Computed values

Formula, Symmetry, System, Functional, Magnetic moment of Cd (in the lowest state) [μB], Relaxation volume (in the lowest state) [Å³], Shortest Cd-B distance (in the lowest state) [Å], Shortest Cd-Zr distance (in the lowest state) [Å]
ZrB2, P6/mmm, Cd migration by the interstitial mechanism, r²SCAN, 0, 30.3, 2.10, 2.68